Calculated properties

- GaOSc3(110) surface (Cmcm, no. 63), film thickness 12.7 Å: GAM electronic DOS in a window of about ±0.2 eV centered on the Fermi energy 0.871 states/eV per atom